DFT results

Calculations on the reaction RuCp2* + O* → Ru(Cp)* + cyclo[CH(O)CHCHCHCH]* on Ru(0001) precovered with 5.0 O per nm² (periodic surface cell of 1.59 square nanometres) with r2SCAN+rVV10//rev-vdW-DF2 (remark: the same calculation in rev-vdW-DF2 missed its lab check on clean surfaces' barriers; a lower path, on which other bonds change too, may exist; the barrier may be too low, as DFT didn't follow the whole path; the clean surface's value is doubtful; only an estimate, as no saddle converged; the clean surface's cell may differ in width) yield a ΔΔE_TS (covered − clean, each vs. gas phase) of 1.40 eV.